DFT results

[PBEsol on r²SCAN+rVV10 geometries] a shorted capacitor of tetragonal (P4mm) BaTiO3 (001) between Rh(001) electrodes, 16 cation planes thick, ending in TiO2 below and BaO above, fcc Rh strained to fit the film, abrupt single-domain model, polarized toward the top interface (remark: the same calculation in HSE06 missed its lab check): electron Schottky barrier height with polarization pointing away from the interface = 0.31 eV, electron injection barrier at the electrode to which the polarization points = 0.63 eV, hole barrier Φ_h at the interface with negative bound polarization charge = 1.52 eV, p-type SBH (polarization into the interface) = 1.20 eV
[PBEsol on r²SCAN geometries] K_W substitutional defect in amorphous WN, mean of the per-site values (remark: not checked against measurements; a learned potential made the glass; only 1 site gave a value; sites were chosen for an easy hop of the host's atom): jump barrier into an adjacent tungsten vacancy = 0.28 eV, excess activation energy of vacancy-mediated hopping over W's own (hop barrier difference less vacancy binding) = -1.40 eV